GGA-PBE run on Hf5N5SO [Cm, no. 8] finished: volume = 13.1 Å³ per atom
r²SCAN run on zinc-blende ZnS [F-43m, no. 216], P-for-S substitution (P(S)), 25% P finished: lattice constant a = 5.396 Å, mean distance from the doped site to its 4 nearest neighbours = 2.317 Å, change in volume per atom = 0.505 %
rev-vdW-DF2 run on ordered W0.5Mo0.5S0.5Te1.5 [P3m1, no. 156], neutral S self-interstitial (S(i)), 24-atom cell finished: largest spin moment on one atom = 0.022 μB
MACE-MPA-0 (machine-learned potential) run on SnMoSe4 [P21/m, no. 11] (remark: doubtful: it includes the strain energy of another functional's geometry) finished: energy of formation = -0.34 eV per atom